4H-SiC (space group P63mc), Cr dopant on a Si site (Cr_Si), 4H polytype, charge -2, spin 2, on the quasi-cubic site of Si, about C3v symmetry, nucleus: Cr with 4 C at 2.05 to 2.07 Å, part of the defect and with the most spin by DD-PBE0 on HSE06 geometries => net spin on the atom (in its Voronoi cell) 3.286 electrons
monoclinic HfO2, F–H defect pair (F_O–H_i), charge +1, spin 1/2, on the O site with 3 Hf at a mean 2.08 Å, about C1 symmetry, nucleus: F with 3 Hf at 2.15 to 2.26 Å and 1 O at 2.47 Å, part of the defect, 3.9 Å from the atom with the most spin by r2SCAN on HSE06 geometries (remark: this charge is never the stable one) => net spin on the atom (in its Voronoi cell) 0.001 electrons
diamond cubic Si (space group Fd-3m), interstitial Ta, charge 0, spin 1/2, about C3v symmetry, nucleus: Si with 4 Si at 2.36 Å, 5.93 Å from the atom with the most spin, mean of 3 alike by HSE06 (remark: sensitive to the k-mesh) => net spin on the atom (in its Voronoi cell) 0.006 electrons, net s spin on the atom (in its PAW sphere) 0.001 electrons, net p spin on the atom (in its PAW sphere) 0.002 electrons
α-quartz SiO2 (space group P3221), B–F defect pair (B_Si–F_i), charge -1, spin 1/2, about C1 symmetry, nucleus: Si with 5 O at 1.64 to 1.84 Å, 1.84 Å from the atom with the most spin by HSE06 => net spin on the atom (in its Voronoi cell) -0.012 electrons, net s spin on the atom (in its PAW sphere) -0.006 electrons, net p spin on the atom (in its PAW sphere) -0.006 electrons, net d spin on the atom (in its PAW sphere) 0.002 electrons
β-Si3N4, vacancy–H defect pair (V_N–H_i), charge -3, spin 1/2, on the N site with 3 Si at a mean 1.74 Å, about Cs symmetry, nucleus: Si with 1 H at 1.57 Å, 3 N at 1.96 to 2.06 Å and 2 Si at 2.38 Å, with the most spin by DD-PBE0 on HSE06 geometries => net spin on the atom (in its Voronoi cell) 0.198 electrons
orthorhombic Si2N2O (space group Cmc21), oxygen divacancy (V_O–V_O), charge -1, spin 1/2, about Cs symmetry, nucleus: Si with 3 N at 1.76 to 1.83 Å and 1 Si at 2.44 Å, with the most spin, mean of 2 alike by HSE06 => net spin on the atom (in its Voronoi cell) 0.170 electrons, net p spin on the atom (in its PAW sphere) 0.025 electrons, net d spin on the atom (in its PAW sphere) 0.019 electrons